Calculated properties

r²SCAN gives Ti<sub>2</sub>NbAu (P4/mmm, #123) a Ti 3d orbital occupancy per atom of 2.8, a barycentre of the filled part of the Ti 3d band referenced to the Fermi energy of -1.39 eV, a Nb 4d orbital occupancy per atom of 4.6, a barycentre of the filled part of the Nb 4d band referenced to the Fermi energy of -1.36 eV, an Au 5d orbital occupancy per atom of 9.4 and a barycentre of the filled part of the Au 5d band referenced to the Fermi energy of -5.59 eV. r²SCAN predicts that Sc<sub>2</sub>Ni<sub>2</sub>Si (Immm, #71) has a Sc 3d orbital occupancy per atom of 1.9, a barycentre of the filled part of the Sc 3d band referenced to the Fermi energy of -2.21 eV, a Ni 3d orbital occupancy per atom of 8.9, a barycentre of the filled part of the Ni 3d band referenced to the Fermi energy of -2.37 eV, a Si 3p orbital occupancy per atom of 3.4 and a barycentre of the filled part of the Si 3p band referenced to the Fermi energy of -3.53 eV.